Si at the Σ3 (111)[1-10] symmetric tilt grain boundary in fcc Rh, one solute atom per 0.75 nm² by RPBE (remark: the same calculation in r2SCAN missed its lab check) -> segregation energy at the most stable site, relative to a substitutional site in bulk Rh (negative = favorable segregation) -0.06 eV